When the (100) surface of EuZn2Sn2 (P4/nmm) (9.1 Å film) is calculated with HISS, the density of states within about 0.2 eV of the Fermi level is 0.216 states/eV per atom, the spin polarisation near the Fermi level is -8.64 % and the largest spin moment on one atom is 7.011 μB.
When the point defect Ru_Co in hexagonal Ti2CoAl3 (#194) (16.7% Ru doping) is calculated with PBEsol+DMFT, the largest lasting moment of a d shell in the paramagnet is 0.398 μB and the largest instantaneous moment of a d shell is 1.667 μB.
We ran PET-MAD-S 1.6 (machine-learned potential) on orthorhombic Cu2Pd4AuSn (#38) and found that its transverse speed of sound in a polycrystal is 1.727 km/s and its elastic Debye temperature is 234.7 K.
We ran SevenNet-l3i5 (machine-learned potential) on a neutral Ag vacancy (site 2 of 2) in Sc3PdAg3O8 (C2/m) (30-atom cell, from the pure elements) and found that its formation energy is 0.90 eV.